DFT results

Task: estimate the RPBE//r2SCAN+rVV10 result for the reaction Hf-N-H* + WF6 → Hf-N-WF5* + HF (next cycle's ligand exchange; following N-H* + HfCl4 → N-HfCl3* + HCl and then N-HfCl3* + NH3 → N-HfCl2(NH2)* + HCl and then N-HfCl2(NH2)* + NH3 → N-HfCl(NH2)2* + HCl and then N-HfCl(NH2)2* + NH3 → N-Hf(NH2)3* + HCl; the grafted Hf is bonded to one N and two NH2 of the surface) on β-Si3N4 (0001) surface with NH2 and NH densities of 6.0 and 6.0 nm⁻², respectively (A = 1.50 nm² per surface cell) (remark: not checked against measurements).
Answer: precursor-state adsorption energy before reaction (negative = bound) -0.04 eV